Calculated properties

Crystal, Symmetry, Functional, Minimum nearest-neighbour distance [Å]
monoclinic aluminum orthoniobate, C2/m, DFT-HSE06, 1.780